Simulation summary

With PET-OMAD-S (machine-learned potential), we obtain for B2 MgAg ((001)-plane biaxial strain: +1.5%) a lowest zone-center optical phonon frequency (negative if imaginary) of 203.8 1/cm.
With DFT-PBE, we obtain for MnAu2 [I4/mmm] (+3% biaxial strain in the (001) plane) an average DOS within approximately ±0.2 eV of the Fermi level of 0.332 states/eV per atom, a ⟨v_F⟩ of 7.947 10⁵ m/s, a spin polarization around the Fermi energy of -6.72 % and a largest atomic spin magnetic moment of 4.307 Bohr magnetons. Experiment gives unstrained MnAu2 (CaC2 type, I4/mmm) an ordered moment of 3 μB (for Mn).
With PET-OMat-S (machine-learned potential), we obtain for Ti3Hf2C2N3 [I4/mmm] ((001)-plane biaxial strain: +2.4%) an E(ε) − E(0) of 20.17 meV per atom and a ⟨σ_∥⟩ (tension positive) of 11.66 GPa.
Calculations on L12 ScIn3 ((111)-plane biaxial strain: -1.5%) with SCAN yield an average DOS within approximately ±0.2 eV of the Fermi level of 0.464 states/eV per atom.
Calculations on C15 Laves phase BaPd2 [Fd-3m] (+2.4% biaxial strain in the (001) plane) with DFT-PBEsol yield a mean atomic volume of 21.2 Å³/atom.
Calculations on Ge5SiN8 [F-43m] with GLLB-SC (remark: doubtful) yield a hole conductivity effective mass (directional harmonic mean) of 0.807 m_0.
Calculations on germanium monosulfide (GeS) [P6_3mc] with MACE-MPA-0 (machine-learned potential) (remark: doubtful: it includes the strain energy of another functional's geometry) yield a formation energy of -0.08 eV per atom. Experimentally, GeS (orthorhombic, Pnma) has a formation enthalpy of -69 kJ/mol.
Calculations on CdHfSi2O7 [C2] with revPBE yield a theoretical VBM–CBM gap of 3.68 eV.